First-principles data

Au on Si's site next to N on Si's site in diamond cubic Si [Fd-3m] (charge -1, spin 1/2, about Cs symmetry, nucleus: Si with 4 Si at 2.35 to 2.37 Å, 3.78 Å from the atom with the most spin, mean of 2 alike) was studied in DD-PBE0 on HSE06 geometries, where its Voronoi spin population of the atom equals 0.045 electrons.
A freestanding 0.78-nm-thick (111)-oriented thin film of RuAl [#221] (9 atomic planes, Al termination on each side, ordered O adsorption on the top surface at 6.5 atoms nm⁻², [10-1] transport at 300 K, from projections onto atom-centered spheres) was studied in r²SCAN, where its ballistic conductance projected onto the O adsorbate, normalized to the total equals 9.0 %, its layer-resolved ballistic conductance fraction (layer 1 from the top, Al plane) equals 1.8 %, its layer-resolved ballistic conductance fraction (layer 2 from the top, Ru plane) equals 24.5 %, its layer-resolved ballistic conductance fraction (layer 3 from the top, Al plane) equals 0.9 %, its layer-resolved ballistic conductance fraction (layer 4 from the top, Ru plane) equals 11.3 % and its layer-resolved ballistic conductance fraction (layer 5 from the top, Al plane) equals 0.5 %.
Zn incorporated on the Si sublattice in zinc-blende Ge0.5Si0.5 (ordered host, defect in charge state -2) was studied in HSE06, where its Zn self-force constant (same in all directions) equals 9.0 eV/Å².
H2O2-mediated oxidation of the Si–Si bond of SiH2(OH)-Si(SiH3)(GeH3)2 (a molecular model of SiGe) in water (3 additional explicit water molecules, 1 M etchant, stepwise oxidation) was studied in ωB97M-V/SMD//B3LYP-D4 (remark: this method missed its lab check; the change with temperature is unreliable), where its maximum Gibbs energy rise from the reactants or any minimum to a later transition state at 80 °C equals 100.5 kJ mol⁻¹ and its log10 of the reaction rate per bond in 1/s from the Eyring equation at 80 °C with 1 M etchant equals -2.0.
the reaction ScI2* → ScI* + I* on Al/Sc-terminated Al3Sc(111) was studied in RPBE//rev-vdW-DF2 (remark: this method puts whole depositions too far uphill), where its reaction energy with each species adsorbed separately equals 0.80 eV.
the transition state for gas-phase ligand exchange between IrF6 and BCl3 to give IrClF5 and BCl2F (quartet path, step 2 of 2) was studied in ωB97X-D3(BJ), where its B–F distance (bond formed in the reaction) equals 1.43 angstrom and its bond order (Mayer) of the B–F bond formed on going from reactants to products equals 0.92.
Within r2SCAN+rVV10, one yttrium atom on free-standing monolayer 1H-WS2 with a vacancy of one tungsten and all its six sulfur neighbours (adsorption configuration, supercell of 74 atoms excluding the adatom) is found to have a highest occupied molecular orbital (HOMO) energy with respect to the vacuum on the atom's side of the sheet of -5.61 eV and a LUMO level, with the atom-side vacuum level as zero of -5.16 eV.
Within r2SCAN+rVV10, wurtzite GaN in which Zn replaces 6.25% of the cations and 2.08% of the N sites are left vacant for charge compensation (unstressed, disorder represented by a single Ga45Zn3N47 quasirandom cell) (remark: not checked against measurements) is found to have a basal-plane static dielectric constant at fixed strain of 9.80 and a clamped static relative permittivity along the c axis of 10.65.
Within HISS, the Cl_O defect in a-In-Ga-Zn-O with a cation ratio of In:Ga:Zn = 1:1:2 (remark: a learned potential made the glass; not checked against measurements) is found to have a site-to-site spread (1σ) in the reaction energy of filling V_O from ½Cl2 (empty q = +2, filled q = +1, E_F at the CBM) of 0.77 eV.
Within PBE0-D3(BJ)//ωB97X-D3(BJ), gaseous MoCp2Me⁺ (triplet, cation of: bis(cyclopentadienyl)(methyl)molybdenum) (remark: a ground state's spin is unsure) is found to have a ΔE_elec(singlet − triplet) of 0.20 eV.
the reaction Al(Me-amd)(CH3)* → Al(Me-amd)* + CH3* on Ru(10-11) (Me-amd: N,N'-dimethylacetamidinate) was studied in harmonic transition-state theory on RPBE//rev-vdW-DF2, where its log10(k_1/s⁻¹), forward step, T = 200 °C equals 2.2, its log10(k_1/s⁻¹), forward step, T = 300 °C equals 3.8, its log10(k_1/s⁻¹), forward step, T = 400 °C equals 4.8 and its log10 k_b (s⁻¹ per site, unit coverages) at 300 °C equals 5.5.
Within HSE06, the H–Ge complex (H_i–Ge_Ga) in GaN (M_tot = 1 μ_B at q = +1, M_tot = 0 μ_B at q = 0, metastable state at q = 0) (remark: one charge is never the lowest (negative U); the pair isn't bound at some charges; such values missed their lab check) is found to have a Franck–Condon energy E_FC in final charge state +1, from the ground-state geometry of initial charge state 0 of 0.84 eV, a HR factor, q = +1, starting at the q = 0 geometry of 22, a ħΩ (charge +1, +1/0 configuration coordinate) of 34 meV, a Franck–Condon energy E_FC in final charge state 0, from the ground-state geometry of initial charge state +1 of 0.82 eV, a HR factor, q = 0, starting at the q = +1 geometry of 21 and a ħΩ (charge 0, +1/0 configuration coordinate) of 35 meV.
the gas-phase reaction SiBr3I → SiBr2I + Br was studied in a collision-limit estimate on ωB97M(2)//PBE0-D3(BJ) with Lindemann falloff (remark: not checked against measurements), where its decadic logarithm of the maximum rate coefficient in s⁻¹ at 300 °C in 100 Pa of N2 equals -16.7.
Within r²SCAN, an In atom (with a share of the trapped electrons; neighbours O at 2.16, 2.18 and 2.19 Å; nearest metal Ga at 3.07 Å; 2.86 Å from the defect) at interstitial H (charge -1; as a hydroxyl; nearest metals Zn at 2.4 Å, In at 2.7 Å, Zn at 2.8 Å, In at 2.9 Å and In at 2.9 Å) in amorphous InGaZnO4 of low density (5.24 g/cm³) (remark: such values missed their lab check, which had only other elements; a learned potential made the glass; it may ionize in a larger cell; metals trap two of the electrons, and in HSE06 such forms are almost never as stable as charge +1) is found to have a quadrupole coupling constant C_Q of ¹¹⁵In of -111 MHz and an electric-field-gradient (EFG) asymmetry η of 0.58.
H adatom on a freestanding 2H-MoSe2 monolayer was studied in HSE06 (remark: the same atoms are lower as another defect; such values missed their lab check), where its transition level ε(0/+1) measured from the VBM equals 0.91 eV, its transition level ε(0/+1) measured down from the CBM equals 1.07 eV, its (+1/0) transition level referenced to vacuum equals -4.81 eV, its transition level ε(−1/0) measured from the VBM equals 1.76 eV, its transition level ε(−1/0) measured down from the CBM equals 0.21 eV and its (0/-1) transition level referenced to vacuum equals -3.96 eV.
Within r²SCAN, an extra Ru atom in amorphous Zn2SiO4 (charge +3, Fermi level at mid-gap, mean over cells' lowest sites) (remark: not checked against measurements; a learned potential made the glass) is found to have a solution energy with respect to elemental bulk Ru of 2.38 eV and an E_sol (ref. free Ru atom) of -3.90 eV.
Within HSE06, an O vacancy with added 2 H near the interface of amorphous SiO2 on amorphous InGaZnO4 (model 2) (1.7 Å into the amorphous SiO2 from interface 1) (remark: one site in one model) is found to have a net spin magnetic moment in charge state 0 of 0.00 μ_B.
Within optB88-vdW//r2SCAN+rVV10, the reaction Ru(EtCp)2 → C14H17Ru* + H* (by C-H scission; Ru(EtCp)2 = bis(ethylcyclopentadienyl)ruthenium) at a full inhibitor layer of ethanol (bound by EtOH → C2H5O* + ½ H2; 5.4 per nm²), less one molecule per cell, on bare Co(0001) surface (in-plane cell area 1.47 nm²) (remark: not checked against measurements; an unconfirmed saddle; the reference layer relaxed to a lower form) is found to have an E_TS relative to the separated reactants of 0.70 eV, an activation barrier from the adsorbed state of 1.47 eV and a ΔE_TS = E_TS(with inhibitor) − E_TS(without inhibitor), best site on each surface of 1.14 eV.
Within r2SCAN on HSE06 geometries, Re incorporated on the Si sublattice in α-quartz SiO2 [#154] (charge -1, spin 2, about C2 symmetry, nucleus: Re with 4 O at 1.95 to 1.98 Å, part of the defect and with the most spin) (remark: transition-metal guests' couplings missed their lab check; the ground state is unsure; the orbital term is left out, and may be large) is found to have an isotropic ¹⁸⁷Re hyperfine coupling a of 1240 MHz and an axial ¹⁸⁷Re hyperfine coupling b (A∥ = a + 2b) of -4.52 MHz.
Within r2SCAN-D4//ωB97X-D3(BJ), the gas-phase ion-pair formation e⁻ + Ti(NH2)4 → Ti(NH2)3⁺ + NH2⁻ + e⁻ (remark: not checked against measurements) is found to have a 0 K thermochemical threshold energy of 9.30 eV.
Hf incorporated on the Mg sublattice in MgO (defects of charge +2 at 1 × 10²⁰ cm⁻³, no scattering by free electrons or holes) was studied in PBEsol (partly with r2SCAN force constants) + T-matrix and Boltzmann transport (remark: the same calculation in r2SCAN missed its lab check on dopants that give free carriers; the defect's scattering is probably a little low), where its lattice thermal conductivity at room temperature with defect scattering from force-constant changes only equals 45.9 W/mK.
Within PBEsol, diffusion of the Si vacancy along the coincidence interface of tetragonal MoSi2(110) with TiN(001) (matched at 6:12 surface cells, rotated by 1.7°, TiN strained by 2.7% and -3.8%) (remark: the same calculation in r2SCAN missed its lab check; an idealized interface) is found to have a segregation energy relative to the same defect in bulk MoSi2 (negative = favourable) of -1.94 eV.
Within r²SCAN, a F interstitial defect in c-In2O3 (charge -1, atom: F with 4 In at 2.23 to 2.44 Å and 6 O at 2.45 to 2.55 Å, part of the defect) is found to have a net Bader charge on F in the ground state of -0.81 e.
Within HSE06-D3(BJ)//r2SCAN+rVV10, the reaction Ru(EtCp)2 → C14H17Ru* + H* (by C-H scission, and then H2O leaves to the gas; Ru(EtCp)2 = bis(ethylcyclopentadienyl)ruthenium) at a full inhibitor layer of bis(dimethylamino)dimethylsilane (bound by SiMe2(NMe2)2 + H* → SiC4H12N* + C2H7N; 1.4 per nm²), less one molecule per cell, on Cu2O(100) with 5.6 bridging OH per nm² (a model of copper's native oxide) (1.43 nm² cell) (remark: not checked against measurements) is found to have an E_TS relative to the separated reactants of 0.38 eV, an activation barrier from the adsorbed state of 1.82 eV, a ΔE_TS = E_TS(with inhibitor) − E_TS(without inhibitor), best site on each surface of -0.06 eV, an energy change of reaction from isolated reactants to adsorbed products of -0.01 eV and a reaction energy including product desorption, relative to the separated reactants of -0.52 eV.
Within r2SCAN+rVV10, a short-circuited RuAl(110)/Hf0.5Zr0.5O2(001)/RuAl(110) capacitor with a ferroelectric Pca2_1 film (8 cation planes thick, ordered alloy, CsCl-type RuAl strained to fit the film, abrupt single-domain model, polarization counted from cubic fluorite, polarized from bottom to top, with one O moved from the film's outermost layer into the electrode at the top interface, one per 79 Å², neutral cell) (remark: not checked against measurements) is found to have a distance from the moved O to the nearest O (after relaxation) of 2.76 Å and a distance from the moved O to the nearest Al (after relaxation) of 1.81 Å.
the dissociation of adsorbed CH2N into adsorbed HCN and H on Mo(111) was studied in RPBE//rev-vdW-DF2 (remark: not checked against measurements), where its reaction energy with each species adsorbed separately equals -0.31 eV.
Within r2SCAN-D4//ωB97X-D3(BJ), the removal of one fluorine atom from an isolated IrOF2 molecule to leave IrOF (remark: not checked against measurements) is found to have a dissociation energy at 0 K of 3.58 eV.
gaseous PbO2 (name: lead dioxide) was studied in binary-encounter-Bethe (BEB) theory on Hartree-Fock orbitals with an ωB97M-V threshold (remark: not checked against measurements; too low, as an outer core shell is left out), where its maximum total electron-impact ionization cross section equals 6.37 Å² and its electron energy at the peak of the ionisation cross section equals 82 eV.
an additional O atom in a-Ta4N5 (mean over cells, most stable site half filled in equilibrium with ideal triplet O2 gas) was studied in r²SCAN (remark: not checked against measurements; a most stable site has a host atom moved to another place, and a lower one may have been missed; a learned potential made the glass), where its gas pressure at 25 °C as log₁₀(p/bar) equals -139.1, its gas pressure at 100 °C as log₁₀(p/bar) equals -109.2 and its gas pressure at 400 °C as log₁₀(p/bar) equals -56.4.
Within r2SCAN+rVV10, a surface O atom (bonded to Al, and to Hf of the adsorbate; accepting an H bond from N; level with the adsorbate-free surface's top heavy atom) beside the adsorbed product of the step O-H* + Hf(NMe2)4 → O-Hf(NMe2)3* + HNMe2 on AlN(10-10), with one OH on each top Al and one H on each top N (coverage 1.08 per nm²) (remark: the surface is metastable, as it has a lower form; the product may have lower forms) is found to have a r(O-Al) of 1.71 angstrom, an O(surface)-Hf(adsorbate) bond distance of 1.98 angstrom and a H-to-acceptor distance in the hydrogen bond received from nitrogen of 2.22 angstrom.
Si incorporated on the Al sublattice in AlAs (q = +1, without phonon-carrier scattering) was studied in PBEsol (partly with r2SCAN force constants) + T-matrix and Boltzmann transport (remark: the same calculation in r2SCAN missed its lab check on dopants that give free carriers; the defect's scattering is probably a little low), where its defect density required to reduce the lattice thermal conductivity by 10% at room temperature equals 4.3e+19 cm^-3 and its defect density required to reduce the lattice thermal conductivity by 50% at room temperature equals 7.6e+20 cm^-3.
SrTiO3 [#221] (cubic perovskite structure, relaxed shear deformation along [1-10] on (110)) was studied in HSE06 on r2SCAN geometries (remark: the same calculation in r2SCAN missed its lab check; in r2SCAN the structure is unstable, or nearly so, even before it's strained; earlier instabilities weren't tested), where its ideal shear strength τ_max (estimated at the strain where the r2SCAN stress peaks) equals 22.8 GPa.